We ran r2SCAN+rVV10//rev-vdW-DF2 on the reaction NiCp(NO)* + O* → Ni(cyclo[CCHCHCHCH])(NO)* + OH* on Ni(111) (remark: the same calculation in rev-vdW-DF2 missed its lab check) and found that its reaction barrier referenced to the separately adsorbed reactants is 1.05 eV. When the reaction HI* + O* → OH* + I* on Si-terminated hexagonal MoSi2(10-11) is calculated with RPBE//rev-vdW-DF2, the reaction barrier referenced to the separately adsorbed reactants is 0.16 eV. When the reaction CH₂CCHCCH₂* + O* → CH₂CCHCCH* + OH* on the Mo(111) surface is calculated with RPBE//rev-vdW-DF2, the reaction barrier referenced to the separately adsorbed reactants is 1.22 eV. We ran rev-vdW-DF2 on the surface step Cu(C₂H₅)* + H* → Cu* + C₂H₆* on the Cu(111) surface (remark: this method missed its lab check; the saddle is only one stage's, and another may be higher; DFT didn't follow the whole path) and found that its reaction barrier referenced to the separately adsorbed reactants is 0.69 eV. When the reaction H2O* + Cl* → HCl* + OH* on W(110) is calculated with optB88-vdW//rev-vdW-DF2 (remark: the same calculation in rev-vdW-DF2 missed its lab check), the reaction barrier referenced to the separately adsorbed reactants is 1.40 eV. When the reaction Rh(chd)* + O* → Rh* + cyclo[CH(O)CHCH2CH2CHCH]* on Rh(211) (chd: 1,3-cyclohexadiene) is calculated with RPBE//rev-vdW-DF2 (remark: the barrier may be too low, as DFT didn't follow the whole path), the reaction barrier referenced to the separately adsorbed reactants is 2.89 eV. When CpTiCl3* + Al(CH₃)₂* → CpTiCl2* + Al(CH₃)₂Cl* on the Al-terminated Al₃Ti(110) surface is calculated with optB88-vdW//rev-vdW-DF2 (remark: the same calculation in rev-vdW-DF2 missed its lab check; a lower minimum lies just before the saddle; further bonds break past the saddle; the top lies below the separated reactants or products), the reaction barrier referenced to the separately adsorbed reactants is -0.03 eV. We ran rev-vdW-DF2 on the reaction Co(tmeda)Cl2* + Al(N(CH3)2)2* → Co(tmeda)Cl* + Al(N(CH3)2)2Cl* on Al/Co-terminated CoAl(110) (tmeda: tetramethylethylenediamine) (remark: this method missed its lab check; close to its periodic image, so may depend on the cell's size; only an estimate, as no saddle converged) and found that its reaction barrier referenced to the separately adsorbed reactants is 0.61 eV.